When Sc on Al's site next to interstitial N in wurtzite AlN (P63mc) (charge +1, spin 1, about Cs symmetry, nucleus: Al with 4 N at 1.83 to 1.86 Å, 1.83 Å from the atom with the most spin) is calculated with HSE06 (remark: the isotropic part lacks core polarization), the a_iso(²⁷Al) is 13.4 MHz and the ²⁷Al dipolar hyperfine coupling b (A∥ = a_iso + 2b) is 4.75 MHz.